Computed values

## rearranged form of amorphous SiO2 with F, one impact of a neutral 25 eV Ar atom, incident along the normal, aimed at a point 0.1 Å from the highest Si atom, on a line that passes 0.89 Å from F 0.8 Å above the top and 0.10 Å from Si 0.4 Å below the top, slab at 0 K
PBEsol on r2SCAN geometries results
remark: not checked against measurements; one trajectory, not a mean; a learned potential made the glass
lasting energy change (of the relaxed slab and whatever left it, at rest, over the untouched slab and the free projectile): 3.05 eV

## acac-release step BHOC(CH3)(CHC(CH3)(O))* ⟶ acac* + BH* at the Ir(100) surface, acac: acetylacetonate
r2SCAN+rVV10//rev-vdW-DF2 results
remark: not checked against measurements
reaction energy (each species adsorbed separately): -0.48 eV

## •O=Al2 center near the interface of a-Al2O3 with single-layer MoS2, 1.7 Å into the amorphous Al2O3 from interface 1, total charge 0, reaction: O-H + H′2 → O-H′ + HH′
HSE06+D3(BJ) results
remark: one path at one site in one model; an end point may not be fully relaxed; not checked against measurements
energy of the transition state relative to the neutral passivated site alone and H2 in the gas: 1.11 eV
energy of the final state relative to the neutral passivated site alone and H2 in the gas: -0.04 eV

## clean β-Si3N4(0001) surface, N atom (bonded to 2 C and Sn; N-C 1.37 to 1.46 Å, N-Sn 2.10 Å) of intact adsorbed Sn(NMe2)4, coverage 0.67 × 10¹⁴ cm⁻²
HSE06 ΔSCF on r2SCAN+rVV10 geometries results
remark: not checked against measurements; the surface is metastable, as it has a lower form
core-level N 1s binding-energy shift (relative to N bonded to 2 C and Sn in gaseous Sn(NMe2)4): 1.17 eV

## substitutional C on the O site plus added H near the a-SiO2/a-InGaZnO4 heterointerface (interface model 2), in the amorphous InGaZnO4, 3.7 Å away from interface 1
TASK results
remark: one site in one model; the glass itself may hold the carrier; the passivant doesn't stay bonded at the defect; includes a wider rearrangement of the stack; an unsure charge correction; its depth differs with its charge; the same calculation in HSE06 missed its lab check
transition level above valence band of amorphous InGaZnO4 (+7/-1): 1.70 eV

## C interstitial near the amorphous HfO2/amorphous InGaZn4O7 interface, 4.5 Å into the amorphous InGaZn4O7 from interface 2, bonded to 3 O at charge +4, bonded to 1 Ga + 2 O at charge +2, Fermi level at the VBM of amorphous InGaZn4O7, against graphite
HSE06 results
remark: one site in one model; not converged with the cell's size; not checked against measurements
formation energy (charge +4): -8.26 eV
formation energy (charge +2): -3.68 eV

## hexagonal La2O3 in P-3m1, Y on La's site next to a vacancy of O, charge -1, spin 1/2, on the O site with 6 La at a mean 2.73 Å, about C1 symmetry, nucleus: La with 7 O at 2.36 to 2.84 Å, with the most spin
HSE06 results
remark: this charge is never the stable one; the defect's images may have set the spin's place; the isotropic part lacks core polarization
isotropic ¹³⁹La hyperfine coupling a: -8.53 MHz
axial ¹³⁹La hyperfine coupling b (A∥ = a + 2b): 4.64 MHz

## reaction in which HF, acting with the H3O⁺ cation, splits the Ge–O bond of GeF3–OSi(OH)3 (a cluster model of germanium silicate) in water, associative reaction path, 1 M etchant as a preformed complex, 3 added explicit waters
ωB97M-V/SMD//B3LYP-D4 results
remark: this method missed its lab check; no saddle was found, so a constrained structure stands in for it
Gibbs energy of the first transition state relative to the separated reactants (Ge-F forms and H transfer, 25 °C): 28.7 kJ/mol

## F-covered Ta(110) (7.3 F atoms per nm² on the terrace), etch step *TaOF2 + *F → TaOF3(g) (the Ta is an adatom, and takes F from the terrace), 1.23 nm^2 surface supercell
RPBE//r2SCAN+rVV10 results
remark: not checked against measurements; the saddle may be that of another motion
activation barrier: 0.48 eV
reverse barrier (from the adsorbed products): -0.04 eV
overall barrier (largest rise from any state to a later one, desorption included): 1.55 eV

## layered hexagonal (held flat) AlN with Mg on 12.5% of the cation sites and Hf on 12.5% of the cation sites, with the dopants filling adjacent basal planes in turn, Al36Mg6Hf6N48 periodic cell, no epitaxial constraint, relaxed lattice
r2SCAN+rVV10 results
remark: not checked against measurements
lattice constant a: 3.411 Å
lattice constant c: 4.193 Å

## Ni3Si in Pm-3m, Mo diffusion by exchange with a vacancy, substitutional on the Ni site, paired with V_Ni
PBEsol on r2SCAN geometries results
remark: the same calculation in r2SCAN missed its lab check; an upper bound
activation energy of diffusion at a fixed vacancy concentration: 0.80 eV

## rutile SnO2 with 1.6 substitutions per nm² (2 Br for one O) on its originally clean (110) facet, 1.29 nm^2 surface supercell
RPBE//r2SCAN+rVV10 results
remark: sensitive to the slab's thickness
shift of the vacuum level from the unmodified surface (against the potential deep in the slab): 0.15 eV